{"formula": "wurtz-kesterite SnZnLi2S4", "case": "Pb-on-Li substitution (Pb_Li) (site 1 of 2), site fraction 1/8", "xc": "r2SCAN", "net magnetic moment of the simulation cell (spin only) [μB]": 1, "largest on-site spin moment [μB]": 0.181}
{"formula": "AgNi2La2", "sg": "P4/mbm", "xc": "HSE06", "N(E) within ~0.2 eV of E_F [states/eV per atom]": 0.542}